{"compound": "PtP2S6", "space_group": "C2/m", "method": "a fit to the RPA's screening (on r2SCAN's bands)", "inverse range of the screening [Å⁻¹]": 1.22}
{"compound": "KCN", "space_group": "P4mm", "method": "a fit to the RPA's screening (on r2SCAN's bands)", "inverse range of the screening [Å⁻¹]": 1.37}
{"compound": "Au2AlP3S12", "space_group": "P-42m", "method": "a fit to the RPA's screening (on r2SCAN's bands)", "inverse range of the screening [Å⁻¹]": 1.19}
{"compound": "Bi2O3", "space_group": "I-43d", "method": "a fit to the RPA's screening (on r2SCAN's bands)", "inverse range of the screening [Å⁻¹]": 1.19}